Simulation summary

Ni<sub>4</sub>SiY (No. 65), with the a axis shorter than b | RPBE (remark: not checked against measurements) | squared Drude plasma energy (along a) 13.3 eV² | squared Drude plasma energy (along b) 22.8 eV² | squared Drude plasma energy (along c) 17.0 eV²
LuOs<sub>2</sub>Si<sub>2</sub> (No. 139) | DFT-r2SCAN (remark: not checked against measurements) | squared Drude plasma energy (along a) 20.1 eV² | squared Drude plasma energy (along c) 27.6 eV²
2H AlCu<sub>3</sub> martensite, with the a axis shorter than b | DFT-r2SCAN (remark: not checked against measurements) | squared Drude plasma energy (along a) 81.6 eV² | squared Drude plasma energy (along b) 58.0 eV² | squared Drude plasma energy (along c) 61.2 eV²
Ru<sub>2</sub>Si (No. 62) | DFT-PBEsol (remark: not checked against measurements) | squared Drude plasma energy (along a) 8.90 eV² | squared Drude plasma energy (along b) 18.7 eV² | squared Drude plasma energy (along c) 10.8 eV²
D022 Ni<sub>3</sub>Ta | DFT-r2SCAN (remark: not checked against measurements) | squared Drude plasma energy (along a) 20.1 eV² | squared Drude plasma energy (along c) 16.4 eV²
MgPPd<sub>5</sub> (No. 123) | DFT-r2SCAN (remark: not checked against measurements) | squared Drude plasma energy (along a) 15.5 eV² | squared Drude plasma energy (along c) 21.9 eV²
B<sub>3</sub>Nb<sub>2</sub> (No. 63) | RPBE (remark: not checked against measurements) | squared Drude plasma energy (along a) 29.4 eV² | squared Drude plasma energy (along b) 21.7 eV² | squared Drude plasma energy (along c) 37.9 eV²
C14 Laves phase LuOs<sub>2</sub> | DFT-r2SCAN (remark: not checked against measurements) | squared Drude plasma energy (along a) 11.0 eV² | squared Drude plasma energy (along c) 27.3 eV²
CuMg<sub>2</sub> (No. 70), with a the shortest axis and c the longest | DFT-PBEsol (remark: not checked against measurements) | squared Drude plasma energy (along a) 40.5 eV² | squared Drude plasma energy (along b) 33.8 eV² | squared Drude plasma energy (along c) 28.6 eV²
C15 Be<sub>2</sub>Cu | DFT-PBEsol (remark: not checked against measurements) | squared Drude plasma energy 33.0 eV²
rock-salt SnAs (Fm-3m) | DFT-PBEsol (remark: not checked against measurements) | squared Drude plasma energy 78.8 eV²
OsSi (Pm-3m) | DFT-r2SCAN (remark: not checked against measurements) | squared Drude plasma energy 38.7 eV²
L12 zirconium trialuminide | r²SCAN with spin–orbit coupling (remark: not checked against measurements) | squared Drude plasma energy 46.3 eV²
khatyrkite (copper dialuminide) | DFT-r2SCAN (remark: not checked against measurements) | squared Drude plasma energy (along a) 72.5 eV² | squared Drude plasma energy (along c) 82.8 eV²
fluorite-type Ga<sub>2</sub>Pt | RPBE (remark: not checked against measurements) | squared Drude plasma energy 61.5 eV²
Fe2P-type palladium silicide | r²SCAN with spin–orbit coupling (remark: not checked against measurements) | squared Drude plasma energy (along a) 17.3 eV² | squared Drude plasma energy (along c) 25.3 eV²
CdPt<sub>2</sub>Zn (No. 123) | DFT-r2SCAN (remark: not checked against measurements) | squared Drude plasma energy (along a) 45.2 eV² | squared Drude plasma energy (along c) 64.0 eV²
CrB-type NbB (Cmcm) | DFT-r2SCAN (remark: not checked against measurements) | squared Drude plasma energy (along a) 17.7 eV² | squared Drude plasma energy (along b) 26.7 eV² | squared Drude plasma energy (along c) 27.7 eV²
hexagonal niobium diboride | DFT-PBEsol (remark: not checked against measurements) | squared Drude plasma energy (along a) 70.7 eV² | squared Drude plasma energy (along c) 76.7 eV²
Al<sub>2</sub>Mg (No. 141) | RPBE (remark: not checked against measurements) | squared Drude plasma energy (along a) 78.7 eV² | squared Drude plasma energy (along c) 70.4 eV²
hexagonal close-packed zinc | DFT-PBEsol (remark: not checked against measurements) | squared Drude plasma energy (along a) 73.2 eV² | squared Drude plasma energy (along c) 110 eV²
AlB2-type tantalum diboride (No. 191) | r²SCAN with spin–orbit coupling (remark: not checked against measurements) | squared Drude plasma energy (along a) 79.1 eV² | squared Drude plasma energy (along c) 89.6 eV²
L12 ZrIr3 (Pm-3m) | DFT-r2SCAN (remark: not checked against measurements) | squared Drude plasma energy 39.3 eV²
fcc Ir (Fm-3m) | r²SCAN with spin–orbit coupling (remark: not checked against measurements) | squared Drude plasma energy 102 eV²